Computed values

Task: estimate the r²SCAN+U+rVV10 result for C4H6MnO6 (space group P212121, orthorhombic).
Answer: energy separation to the next valence band of the same spin 0.00 eV